amorphous InGaZnO$_{4}$ cooled from the melt at 270 K/ps, Ga atom (with a share of the trapped electrons; neighbours O at 1.86, 1.87 and 1.88 Å; nearest metal Zn at 2.54 Å; 1.76 Å from the defect) at an O vacancy (charge 0; the missing O was bonded to 2 Ga and 1 Zn; nearest metals Zn at 1.6 Å, Ga at 1.8 Å, Ga at 1.8 Å, Zn at 3.2 Å and In at 3.4 Å) by DFT (r2SCAN) (remark: such values missed their lab check; a learned potential made the glass) → NQCC C_Q for Ga-71 -15.5 MHz, asymmetry parameter of the nuclear quadrupole interaction 0.61